First-principles data

| Compound | Case | Method | Remark | Principal ¹¹B hyperfine value (smallest in size) [MHz] | Principal ¹¹B hyperfine value (middle in size) [MHz] | Principal ¹¹B hyperfine value (largest in size) [MHz] | Core-polarization part of the isotropic ¹¹B hyperfine coupling [MHz] |
|---|---|---|---|---|---|---|---|
| hexagonal BN | missing boron atom next to nitrogen on the boron site, at the measured lattice, charge +1, spin 1, about C2v symmetry, nucleus: B with 3 N at 1.42 to 1.44 Å, 2.5 Å from the atom with the most spin, mean of 2 alike | HSE | in a test radical the isotropic part was over 25% off the all-electron value | -0.72 | -0.87 | -2.51 | -0.72 |